DFT results

With r2SCAN with semicore states, we obtain for an O atom (bonded to 2 In, 1 Ga and 1 Zn at 1.98 to 2.34 Å) in amorphous InGaZnO4 quenched at 270 K/ps (pristine structure from quench run 6) (remark: such values missed their lab check; a learned potential made the glass) a ¹⁷O quadrupolar coupling constant C_Q of 1.42 MHz.